First-principles data

We ran r2SCAN on CrNiAs (space group P-62m) and found that its ΔEf is -0.34 eV atom⁻¹.